Simulation summary

* ordered Mg0.5Cd0.5SiAs2 in Aem2, #39: PET-MAD-S 1.6 (machine-learned potential) v_t (polycrystal) 2.584 km/s, θ_D^el 297.8 K